Calculated properties

Compound, Method, Remark, Result
cubic TiN(100) on top of perovskite GdGaO3(100), r²SCAN+rVV10, this method failed a lab check: work of separation, work of separation 1.88 J m-2
cubic Yb(100) on top of orthorhombic PtSi(100), r²SCAN+rVV10, -, work of separation 3.22 J m-2; shortest film–substrate distance 2.80 angstrom; contact potential difference (CPD) -2.43 eV
pyrite-type RuTe2(100) on top of hexagonal BaAgP(10-10), r²SCAN+rVV10, -, work of separation 0.834 J m-2; shortest film–substrate distance 2.82 angstrom; interface dipole 1.01 eV
orthorhombic TiSi(001) on top of orthorhombic SrZnO2(100), r²SCAN+rVV10, this method failed a lab check: work of separation, work of separation 1.38 J m-2
orthorhombic PtSi(101) on top of cubic GeTe(111), r²SCAN+rVV10, this method failed a lab check: work of separation, work of separation 1.30 J m-2
orthorhombic SnS(100) on top of monoclinic Ba2Bi2O5(10-1), r²SCAN+rVV10, -, work of separation 0.555 J m-2; shortest film–substrate distance 2.18 angstrom; interface dipole 1.87 eV
RuAl(110) bonded to C-terminated tungsten carbide-structured MoC(0001), r²SCAN+rVV10, -, "work of separation 5.90 J m-2; min(W_sep, 2γ_metal) 5.40 J m-2; contact angle θ 0 °; equilibrium interface separation deq 1.51 angstrom"
trigonal Tm2O2S(0001) on top of hexagonal WSe2(0001), r²SCAN+rVV10, -, work of separation 0.369 J m-2; shortest film–substrate distance 3.07 angstrom; interface dipole 0.103 eV
CrB-type TaB(001) on top of rhombohedral Ca2PI(0001), r²SCAN+rVV10, this method failed a lab check: work of separation, work of separation 0.569 J m-2
hexagonal Mg(0001) on top of bcc Mo(110), r²SCAN+rVV10, -, work of separation 2.65 J m-2; shortest film–substrate distance 2.72 angstrom; contact potential difference (CPD) -0.848 eV
"tetragonal NbPd3(112) on top of hexagonal LiPd(0001), coincidence cell 3", r²SCAN+rVV10, -, work of separation 3.57 J m-2; shortest film–substrate distance 2.69 angstrom; contact potential difference (CPD) -0.239 eV
fcc Al(111) on top of trigonal SiTe2(0001), r²SCAN+rVV10, -, work of separation 0.878 J m-2; shortest film–substrate distance 2.70 angstrom; contact potential difference (CPD) -0.891 eV
hexagonal Zr(10-10) on top of cubic ScS(100), r²SCAN+rVV10, -, work of separation 2.02 J m-2; shortest film–substrate distance 2.52 angstrom; contact potential difference (CPD) 1.03 eV
"Fm-3m Ar(111) on R-3 CaPtF6(01-12), fit 3", r²SCAN+rVV10, -, work of separation 0.0918 J m-2; shortest film–substrate distance 3.15 angstrom; interface dipole -0.0247 eV
β-WP2(010) on top of cubic HfN(100), r²SCAN+rVV10, -, work of separation 1.97 J m-2; shortest film–substrate distance 2.59 angstrom; contact potential difference (CPD) 2.90 eV
"cubic SrMg(100) on top of rhombohedral RbSmO2(10-14), coincidence cell 3", r²SCAN+rVV10, this method failed a lab check: work of separation, work of separation 0.876 J m-2
stannite Ag2ZnSnS4(001) on top of tetragonal WO3(001), r²SCAN+rVV10, -, work of separation 0.350 J m-2; shortest film–substrate distance 2.29 angstrom; interface dipole -1.33 eV
zinc-blende ZnTe(110) on top of anti-bixbyite Mg3P2(110), r²SCAN+rVV10, -, work of separation 1.25 J m-2; shortest film–substrate distance 2.32 angstrom; interface dipole 0.634 eV
cubic ScNiSb(100) on top of cubic Ge(100), r²SCAN+rVV10, -, work of separation 1.74 J m-2; shortest film–substrate distance 2.25 angstrom; interface dipole -0.569 eV
"cubic ScPtSb(110) on top of tetragonal Ca4Sb2O(001), coincidence cell 2", r²SCAN+rVV10, -, work of separation 0.968 J m-2; shortest film–substrate distance 2.83 angstrom; interface dipole 0.982 eV
P63/mmc AuSn(0001) on C2/c YNbO4(010), r²SCAN+rVV10, this method failed a lab check: work of separation, work of separation 0.252 J m-2
tetragonal TiAlN2(001) [rock salt (100)] on top of orthorhombic VB(010), r²SCAN+rVV10, -, work of separation 6.88 J m-2; shortest film–substrate distance 2.04 angstrom; contact potential difference (CPD) -2.23 eV
tetragonal Hf5Te4(110) on top of orthorhombic Co2Si(001), r²SCAN+rVV10, -, work of separation 2.20 J m-2; shortest film–substrate distance 2.55 angstrom; contact potential difference (CPD) -1.32 eV
orthorhombic YGe(010) on top of oP10-CrB4(001), r²SCAN+rVV10, -, work of separation 2.90 J m-2; shortest film–substrate distance 2.14 angstrom; contact potential difference (CPD) -0.436 eV
Pb(001) bonded to HfO2(110) (polar orthorhombic hafnia type), r²SCAN+rVV10, this method failed a lab check: a work of adhesion's change between two substrates, "work of separation 0.680 J m-2; min(W_sep, 2γ_metal) 0.680 J m-2; contact angle θ 62.7 °"
tetragonal BaHI(001) on top of TiO2(100) [P4_2/mnm], r²SCAN+rVV10, -, work of separation 0.415 J m-2; shortest film–substrate distance 3.03 angstrom; interface dipole -0.131 eV
cubic RuSi(100) on top of rhombohedral BaGeF6(01-12), r²SCAN+rVV10, -, work of separation 0.484 J m-2; shortest film–substrate distance 1.93 angstrom; interface dipole 0.649 eV
rhombohedral IrF3(10-14) on top of cubic BaSnO3(110), r²SCAN+rVV10, -, work of separation 2.91 J m-2; shortest film–substrate distance 1.97 angstrom; interface dipole 2.10 eV
tetragonal HfSiS(001) on top of cubic BP(110), r²SCAN+rVV10, this method failed a lab check: work of separation, work of separation 0.291 J m-2
"Cc Cu2SiS3(010) on Fm-3m LiI(110), fit 2", r²SCAN+rVV10, -, work of separation 0.317 J m-2; shortest film–substrate distance 2.42 angstrom; interface dipole 0.634 eV
fcc Ag(111) on top of cubic YN(100), r²SCAN+rVV10, this method failed a lab check: work of separation, work of separation 1.15 J m-2
R3m InSe(0001) on F-43m BN(110), r²SCAN+rVV10, -, work of separation 0.341 J m-2; shortest film–substrate distance 3.17 angstrom; interface dipole -0.180 eV